Simulation summary

short-circuited Mo(110)/wurtzite GaN(0001)/Mo(110) capacitor, single-domain film of 8 cation layers, sharp interfaces, bcc Mo electrodes strained to the film lattice by LDA on r²SCAN+rVV10 geometries (remark: the same calculation in r2SCAN+rVV10 missed its lab check; a band edge is near the Fermi level in r2SCAN+rVV10, so carriers may spill into the film; includes any change in the interface's bonding) => n-type Schottky barrier for P away from the electrode relative to P toward it -1.06 eV
short-circuited Rh(111)/wurtzite AlN(0001)/Rh(111) capacitor, tFE = 8 cation layers, Rh (FCC) strained to match the FE, single domain, abrupt metal/FE interfaces by RPBE on r²SCAN+rVV10 geometries (remark: the same calculation in r2SCAN+rVV10 missed its lab check; includes any change in the interface's bonding) => n-type Schottky barrier for P away from the electrode relative to P toward it 0.06 eV